{"compound": "Ru(0001) (bare) versus SiOCH, represented by methylated amorphous SiO2 with 2.8 Si–CH3 and 1.4 OH per nm²", "system": "initial uptake of bis(ethylcyclopentadienyl)ruthenium after the inhibitor hexafluoroacetylacetone (enol) (100 Pa; a layer with a one-molecule gap in each cell wherever it stays), precursor gas at 10 Pa", "method": "transition-state theory on r2SCAN+rVV10 (no better than guessing on published processes)", "remark": "this method missed its lab check on sticking probabilities; first steps on ideal surfaces, not a film's selectivity; one patch of a glass that a learned potential made; the slab may have a lower form; this approach missed its lab check on selectivity; uptake on Ru(0001) may be too high; uptake on SiOCH may be too high", "log10 of the uptake rate ratio of Ru(0001) to SiOCH at 250 °C": 18.6, "log10 of the uptake rate ratio of Ru(0001) to SiOCH at 350 °C": 15.6}